Simulation summary

Ti3Ir3GeSi2 (P-62m)
functional: GGA-PBEsol
D$_{calc}$: 10.73 g/cm³
average nearest-neighbor distance ⟨d$_{NN}$⟩: 2.489 Å
unit-cell edge length a: 6.270 Å
c-axis lattice parameter: 3.858 Å
mean bond length between the Ir site and its 12 nearest neighbours: 2.749 Å